We ran HSE06 hybrid DFT on CASN (P2_1, No. 4) (remark: without LO-TO splitting) and found that its top optical phonon is 922 cm-1.
We ran r2SCAN+D3(BJ)-ATM on In2SbAlAs4 (R3m) (remark: doubtful: it includes the strain energy of another functional's geometry) and found that its energy of formation is -0.1 eV/atom.
We ran HSE06 hybrid DFT on Y2LuAlO (P4/mmm, No. 123) and found that its lowest optical phonon at the zone centre (negative if imaginary) is 119.2 cm⁻¹.
When ScAl2N3 (I-4m2, No. 119) (ε_[100] = -0.75%, uniaxial) is calculated with PET-OMat-S (machine-learned potential), the energy relative to the unstrained cell is 0.537 meV/atom and the uniaxial stress, positive in tension is -1.883 GPa.
When CsIn2NbTe4 (I-42m, No. 121) is calculated with r2SCAN meta-GGA, the mean electronic relative permittivity is 8.169 and the long-wavelength refractive index (mean over directions) is 2.858.
When SnSi3 (Pmm2, No. 25) is calculated with DFT (PBEsol), the volume is 23 Å³/atom.
When HfV2InC (P4/mmm, No. 123) is calculated with r2SCAN meta-GGA, the lattice constant a is 4.066 Å, the lattice constant c is 4.510 Å, the density is 9.069 g/cm³, the mean distance to the nearest neighbour is 2.246 Å and the mean distance from V to its 2 nearest neighbours is 2.033 Å.
We ran DFT (PBEsol) on ScGa2AlN4 (Amm2, No. 38) and found that its energy of formation is -1.0 eV/atom.